First-principles data

[DFT (r2SCAN)] MoRh₂Pt₄ in C2/m: K0 = 280 GPa
[r2SCAN+U] Y₃VO₅(OH)₃ in P2₁/m: K0 = 124 GPa
[r2SCAN+U+rVV10] K₄Mn₃Cl₁₀ in I4/mmm: theoretical Eg^dir = 4.73 eV
[DFT (r2SCAN)] EuAgSeF in P4/nmm: D(EF) = 0.24 per eV per atom
[DFT (r2SCAN)] orthopyroxene ZnSiO₃: m*h,a = 3.4 m_0, c-axis hole effective mass = 4.7 m_0, hole mass along the b-axis = 46 m_0
[DFT (r2SCAN)] CaZnIrO₅ in C2/c: electron mass 4° off the c-axis = 0.98 m_0, b-axis electron effective mass = 3.7 m_0, electron effective mass at 4° from the normal to the bc plane = 6.0 m_0
[DFT (r2SCAN)] YSc₂S₄ in Cmcm: K0 = 89 GPa
[DFT (r2SCAN)] La2CoRhGe4 in Amm2: K0 = 96 GPa